Simulation summary

Crystal, Symmetry, Functional, Result
Ir2AuZn4, Cmmm, r²SCAN, single-crystal elastic constant C44 30.8 GPa; single-crystal elastic constant C55 75.6 GPa; single-crystal elastic constant C66 88.6 GPa
AlAg₂SbSe₄, "P1, No. 1", r²SCAN+rVV10, single-crystal elastic constant C24 -9.0 GPa; single-crystal elastic constant C25 4.3 GPa; single-crystal elastic constant C26 -10.9 GPa; single-crystal elastic constant C34 -4.5 GPa; single-crystal elastic constant C35 4.0 GPa; single-crystal elastic constant C36 -3.7 GPa
Ca2MnIrO6, P21/c, r²SCAN+U, single-crystal elastic constant C44 89.5 GPa; single-crystal elastic constant C55 75.1 GPa; single-crystal elastic constant C66 22.9 GPa; single-crystal elastic constant C15 -12.2 GPa; single-crystal elastic constant C25 -2.5 GPa; single-crystal elastic constant C35 9.3 GPa
AgPd₆Rh, "P4/mmm, No. 123", r²SCAN, single-crystal elastic constant C11 232 GPa; single-crystal elastic constant C12 145 GPa; single-crystal elastic constant C13 151 GPa; single-crystal elastic constant C33 228 GPa; single-crystal elastic constant C44 85.7 GPa; single-crystal elastic constant C66 85.0 GPa
C4H14Na2O9S4, Pc, r²SCAN+rVV10, single-crystal elastic constant C11 27.7 GPa; single-crystal elastic constant C12 16.7 GPa; single-crystal elastic constant C13 14.2 GPa; single-crystal elastic constant C22 36.1 GPa; single-crystal elastic constant C23 16.2 GPa; single-crystal elastic constant C33 39.2 GPa
RhCa₆Sr₂, "Fm-3m, No. 225", r²SCAN, single-crystal elastic constant C11 23.6 GPa; single-crystal elastic constant C12 13.6 GPa; single-crystal elastic constant C44 13.0 GPa
Sr3IrGa, Pmmn, r²SCAN, single-crystal elastic constant C11 58.0 GPa; single-crystal elastic constant C12 29.3 GPa; single-crystal elastic constant C13 22.9 GPa; single-crystal elastic constant C22 31.7 GPa; single-crystal elastic constant C23 3.8 GPa; single-crystal elastic constant C33 57.6 GPa
GaAuAg, "P-6m2, No. 187", r²SCAN, single-crystal elastic constant C11 154 GPa; single-crystal elastic constant C12 118 GPa; single-crystal elastic constant C13 81.5 GPa; single-crystal elastic constant C33 109 GPa; single-crystal elastic constant C44 16.2 GPa
V₅Mg₈O₁₆, "P1, No. 1", r²SCAN+U, single-crystal elastic constant C45 2.0 GPa; single-crystal elastic constant C46 2.6 GPa; single-crystal elastic constant C56 -20.8 GPa
Ti₂LiO₄, "C2/m, No. 12", r²SCAN+U, single-crystal elastic constant C11 259 GPa; single-crystal elastic constant C12 72.5 GPa; single-crystal elastic constant C13 95.9 GPa; single-crystal elastic constant C22 332 GPa; single-crystal elastic constant C23 94.9 GPa; single-crystal elastic constant C33 250 GPa
Fe₂Sb₃Te, "Pm, No. 6", r²SCAN, single-crystal elastic constant C46 -1.0 GPa
RhNiB, "C2/m, No. 12", r²SCAN, single-crystal elastic constant C46 4.6 GPa
Er₃LaS₆, "P2₁/m, No. 11", r²SCAN, single-crystal elastic constant C44 41.1 GPa; single-crystal elastic constant C55 37.5 GPa; single-crystal elastic constant C66 28.9 GPa; single-crystal elastic constant C15 0.4 GPa; single-crystal elastic constant C25 -0.7 GPa; single-crystal elastic constant C35 -10.6 GPa
Mo₂GaInO₈, "P-3m1, No. 164", r²SCAN+U, single-crystal elastic constant C11 124 GPa; single-crystal elastic constant C12 60.6 GPa; single-crystal elastic constant C13 21.1 GPa; single-crystal elastic constant C33 38.5 GPa; single-crystal elastic constant C44 18.8 GPa; single-crystal elastic constant C14 0.6 GPa
IrNb₂S₆, "C2/m, No. 12", r²SCAN+rVV10, single-crystal elastic constant C44 57.6 GPa; single-crystal elastic constant C55 11.5 GPa; single-crystal elastic constant C66 13.2 GPa; single-crystal elastic constant C15 -1.9 GPa; single-crystal elastic constant C25 3.0 GPa; single-crystal elastic constant C35 20.3 GPa
NiMgAgF₆, "C2/c, No. 15", r²SCAN+U, single-crystal elastic constant C44 33.5 GPa; single-crystal elastic constant C55 26.7 GPa; single-crystal elastic constant C66 34.4 GPa; single-crystal elastic constant C15 8.0 GPa; single-crystal elastic constant C25 -1.3 GPa; single-crystal elastic constant C35 8.2 GPa
AsPO₅, "C2/c, No. 15", r²SCAN, single-crystal elastic constant C11 168 GPa; single-crystal elastic constant C12 101 GPa; single-crystal elastic constant C13 78.3 GPa; single-crystal elastic constant C22 238 GPa; single-crystal elastic constant C23 76.4 GPa; single-crystal elastic constant C33 348 GPa
VCrGa₂O₆, "R3, No. 146", r²SCAN+U, single-crystal elastic constant C11 374 GPa; single-crystal elastic constant C12 191 GPa; single-crystal elastic constant C13 149 GPa; single-crystal elastic constant C33 343 GPa; single-crystal elastic constant C44 63.5 GPa; single-crystal elastic constant C14 24.3 GPa
NaGe₃P₃, "Pmc2₁, No. 26", r²SCAN, single-crystal elastic constant C11 133 GPa; single-crystal elastic constant C12 9.2 GPa; single-crystal elastic constant C13 18.2 GPa; single-crystal elastic constant C22 44.0 GPa; single-crystal elastic constant C23 18.8 GPa; single-crystal elastic constant C33 51.0 GPa
InNi₄, "I4/m, No. 87", r²SCAN, single-crystal elastic constant C11 240 GPa; single-crystal elastic constant C12 118 GPa; single-crystal elastic constant C13 147 GPa; single-crystal elastic constant C33 226 GPa; single-crystal elastic constant C44 91.9 GPa; single-crystal elastic constant C66 55.1 GPa
orthorhombic Mo₃Sc₂O₁₂, -, r²SCAN, single-crystal elastic constant C11 48.7 GPa; single-crystal elastic constant C12 5.8 GPa; single-crystal elastic constant C13 0.4 GPa; single-crystal elastic constant C22 92.7 GPa; single-crystal elastic constant C23 43.1 GPa; single-crystal elastic constant C33 87.5 GPa
PrPtAl, Pnma, r²SCAN, single-crystal elastic constant C44 51.9 GPa; single-crystal elastic constant C55 23.2 GPa; single-crystal elastic constant C66 30.8 GPa
Ti2Ta2C3, C2/m, r²SCAN, single-crystal elastic constant C46 -18.7 GPa
TbNaSe₂, "R-3m, No. 166", r²SCAN+rVV10, single-crystal elastic constant C11 100 GPa; single-crystal elastic constant C12 25.4 GPa; single-crystal elastic constant C13 23.8 GPa; single-crystal elastic constant C33 63.0 GPa; single-crystal elastic constant C44 26.9 GPa; single-crystal elastic constant C14 6.6 GPa